Calculated properties

G-phase Ti6Ni7Al16; r2SCAN; electronic DOS in a window of about ±0.4 eV centered on the Fermi energy 0.381 states/eV per atom
hexagonal Ta2V3Sn [P63/mmc]; PBEsol; electronic DOS in a window of about ±0.4 eV centered on the Fermi energy 1.095 states/eV per atom